Calculated properties

Compound & Symmetry & System & Method & N(E) within ~0.4 eV of E_F [states/eV per atom] \\
\hline
Zr6FeTe2 & P31m, no. 157 & - & r2SCAN & 0.789 \\
Nb2WMoS8 & Pmm2, no. 25 & Se_S (next to 1 Nb and 2 W), 1 of 16 replaced & LDA & 0.432 \\